Calculated properties

With r2SCAN+rVV10 with HSE06 band edges, we obtain for a cubic YB6(110) contact on tetragonal Dy2O2Te(103) (remark: this method failed a lab check: a barrier's change between two metals on one substrate; 4f levels left out) an Ec − EF at the interface of 0.26 eV and an EF − Ev at the interface of 1.40 eV. With r2SCAN with HSE06 band edges, we obtain for Pd/ZnO(000-1) (remark: this method failed its lab check) an Ec − EF at the interface of 0.82 eV and an EF − Ev at the interface of 1.68 eV. Experiment gives Pd on ZnO a Schottky barrier for electrons of 0.701 eV (film, I-V characteristics). Calculations on ZrIr2/O-terminated diamond(111) with r2SCAN with HSE06 band edges (remark: this method failed its lab check) yield an Ec − EF at the interface of 4.03 eV and an EF − Ev at the interface of 1.27 eV. With r2SCAN with HSE06 band edges, we obtain for LaRu2/Ga2AsP(001) (remark: this method failed its lab check) an Ec − EF at the interface of 0.96 eV and an EF − Ev at the interface of 0.84 eV. With r2SCAN with hybrid band edges, we obtain for the Ga0.6Hf0.4O1.7/AlGaAs2 interface (remark: a learned potential made the glass; this method failed its lab check) an electron tunneling barrier of 0.30 eV and a hole tunneling barrier of 3.294 eV. Calculations on TiGe2/BAs(110) with r2SCAN with HSE06 band edges (remark: this method failed a lab check: a barrier's change between two contacts on one III–V crystal; this method failed a lab check: a barrier's change between two nitrides or other such compounds on Si or Ge) yield an Ec − EF at the interface of 1.25 eV and an EF − Ev at the interface of 0.51 eV. With r2SCAN+rVV10 with HSE06 band edges, we obtain for a monoclinic CoGe(100) contact on trigonal HfSe2(0001) (remark: this method failed a lab check: a barrier's change between two metals on one substrate) an Ec − EF at the interface of 0.18 eV and an EF − Ev at the interface of 0.82 eV. With r2SCAN with HSE06 band edges, we obtain for VPt3 on β-Ga2O3(010) (remark: this method failed its lab check) an Ec − EF at the interface of 0.43 eV and an EF − Ev at the interface of 3.75 eV. Calculations on a fcc Pt(110) contact on tetragonal AgGaS2(101) with r2SCAN+rVV10 with HSE06 band edges (remark: this method failed a lab check: a barrier's change between two metals on one substrate) yield an Ec − EF at the interface of 1.31 eV and an EF − Ev at the interface of 0.96 eV. Calculations on a monoclinic CuAl(10-1) contact on rhombohedral RbTmO2(10-14) with r2SCAN+rVV10 with HSE06 band edges (remark: this method failed a lab check: a barrier's change between two metals on one substrate; 4f levels left out) yield an Ec − EF at the interface of 1.78 eV and an EF − Ev at the interface of 3.33 eV. With r2SCAN with HSE06 band edges, we obtain for PtGe/Si(001) an Ec − EF at the interface of 0.55 eV and an EF − Ev at the interface of 0.57 eV. With r2SCAN+rVV10 with HSE06 band edges, we obtain for a tetragonal Sr2Nb5O9(001) contact on tetragonal Hg2GeSe4(001) (remark: this method failed a lab check: a barrier's change between two metals on one substrate) an Ec − EF at the interface of -0.23 eV and an EF − Ev at the interface of 1.35 eV.